First-principles data

WHfCN (P3m1, No. 156), neutral N monovacancy, 36-atom supercell, referenced to the pure elements
functional: r2SCAN meta-GGA
defect formation energy: 3.9 eV

cubic diamond (carbon), neutral C self-interstitial, 32-atom supercell, referenced to the pure elements
functional: r2SCAN+D4
remark: doubtful: it includes the strain energy of another functional's geometry
defect formation energy: 11.2 eV

Ga2TeSe (P-6m2), neutral Se-on-Te antisite, 32-atom cell, from the pure elements
functional: DFT-LDA
remark: doubtful: it includes the strain energy of another functional's geometry
defect formation energy: -0.5 eV

Ag7CuO4 (R-3m, No. 166), neutral Cu-on-Ag antisite (site 2 of 3), 24-atom supercell, referenced to the pure elements
functional: PET-OMat-S (machine-learned potential)
defect formation energy: -0.2 eV

Cd2SeTe (P-4m2), neutral Cd-on-Te antisite, 32-atom cell, from the pure elements
functional: DFT-LDA
remark: doubtful: it includes the strain energy of another functional's geometry
defect formation energy: 2.7 eV

Mg14HfSn (Amm2), neutral Mg vacancy (site 7 of 7), 32-atom cell, from the pure elements
functional: MACE-MPA-0 (machine-learned potential)
defect formation energy: 1.0 eV

Au7Cu (Fm-3m, No. 225), neutral interstitial N atom, 32-site supercell, μ_Au at the Au-rich limit
functional: PET-OMat-S (machine-learned potential)
defect formation energy: 2.9 eV

ordered Zr0.5Ti0.5O2 (Pmc2_1, No. 26), neutral Ti-on-Zr antisite, 24-atom supercell, referenced to the pure elements
functional: MACE-MPA-0 (machine-learned potential)
remark: doubtful
defect formation energy: 0.6 eV